First-principles data

With PBE0-D3(BJ)/SMD//B3LYP-D4, we obtain for H3PO4-assisted hydrolysis of the Si–O bond in the silicon oxynitride cluster model Si(NH2)(OH)2-OSiH3 in aqueous solution (3 further explicit waters, etchant at 1 mol/L, associative path) (remark: this method missed its lab check; the change with temperature is unreliable; probably overstates the barrier, as another protonated group would leave first; rough, as its top isn't a saddle) a log10 of the Eyring rate per bond in s⁻¹ (80 °C, 1 mol/L of etchant) of 4.8 and a log10 of the Eyring rate per bond in s⁻¹ (160 °C, 1 mol/L of etchant) of 5.9.
With LC-ωPBE-D3(BJ)/SMD//B3LYP-D4, we obtain for the aqueous oxidation of the Si-Si bond of SiH(OH)-Si on an edge of a ten-atom cage cut from silicon and capped with H, as on a (100) face (a cluster model of silicon) by H2SO5 (3 further explicit waters, etchant at 1 mol/L, its parts already together, multistep oxidation) (remark: this method missed its lab check; the change with temperature is unreliable) a log10 of the Eyring rate per bond in s⁻¹ (80 °C, 1 mol/L of preassociated etchant) of -6.1 and a log10 of the Eyring rate per bond in s⁻¹ (130 °C, 1 mol/L of preassociated etchant) of -5.0.
Calculations on H3PO4-assisted hydrolysis of the Si–H bond of the silicon cluster model Si(SiH3)2(OH)-H in aqueous solution (3 further explicit waters, etchant at 1 mol/L, associative path) with LC-ωPBE-D3(BJ)/SMD//B3LYP-D4 (remark: this method missed its lab check; the change with temperature is unreliable) yield a log10 of the Eyring rate per bond in s⁻¹ (80 °C, 1 mol/L of etchant) of -4.6 and a log10 of the Eyring rate per bond in s⁻¹ (160 °C, 1 mol/L of etchant) of -3.3.
With r2SCAN-D4/SMD//B3LYP-D4, we obtain for Si–O bond cleavage in Si(OSiH3)(OH)2-OSiH3 (a cluster model of SiO2) by OH⁻ in aqueous solution (1 further explicit water, etchant at 1 mol/L, associative path) (remark: this method missed its lab check; the change with temperature is unreliable; with so few waters the barrier may be far off) a log10 of the Eyring rate per bond in s⁻¹ (80 °C, 1 mol/L of etchant) of 4.9.
Calculations on Si–Ge bond cleavage in SiH2(GeH3)-GeH3 (a cluster model of SiGe) by F⁻ in aqueous solution (4 further explicit waters, etchant at 1 mol/L, associative path) with r2SCAN-D4/SMD//B3LYP-D4 (remark: this method missed its lab check; the change with temperature is unreliable; ωB97M-V's barriers for Ge and SiGe are far above those from measured etch rates) yield a log10 of the Eyring rate per bond in s⁻¹ (80 °C, 1 mol/L of etchant) of 0.6.
Calculations on the aqueous cleavage of the Si-N bond of SiF3-NHSiH3 (a cluster model of silicon nitride) by water (2 further explicit waters, in pure water, associative path) with r2SCAN-D4/SMD//B3LYP-D4 (remark: this method missed its lab check; the change with temperature is unreliable; ωB97M-V's Si-N barriers are far below those from measured etch rates) yield a log10 of the Eyring rate per bond in s⁻¹ (80 °C, in pure water) of 6.0 and a log10 of the Eyring rate per bond in s⁻¹ (160 °C, in pure water) of 5.7.
Calculations on Si–Ge bond cleavage in SiH2(OH)-Ge(SiH3)3 (a cluster model of SiGe) by F⁻ in aqueous solution (3 further explicit waters, etchant at 1 mol/L, associative path) with ωB97M-V/C-PCM//B3LYP-D4 (remark: this method missed its lab check; the change with temperature is unreliable; ωB97M-V's barriers for Ge and SiGe are far above those from measured etch rates) yield a log10 of the Eyring rate per bond in s⁻¹ (80 °C, 1 mol/L of etchant) of 6.3.
With r2SCAN-D4/SMD//B3LYP-D4, we obtain for the aqueous oxidation of the Ge-Si bond of GeH2-Si on an edge of a ten-atom cage cut from silicon and capped with H, as on a (100) face, with Si elsewhere (a cluster model of SiGe) by H2O2 (3 further explicit waters, etchant at 1 mol/L, multistep oxidation) (remark: this method missed its lab check; the change with temperature is unreliable; ωB97M-V's barriers for Ge and SiGe are far above those from measured etch rates) a log10 of the Eyring rate per bond in s⁻¹ (80 °C, 1 mol/L of etchant) of -2.2.